First-principles data

crystal, space group, system, method, result
(100) PrMnGe surface, "P4/nmm, #129", t_film = 4.0 Å, CHGNet 0.3.0 (machine-learned potential), surface energy γ 0.90 J m⁻²
(11-20) BeZn4S3Te2 surface, "R3m, #160", t_film = 5.9 Å, LDA, valence band maximum below the vacuum level 5.74 eV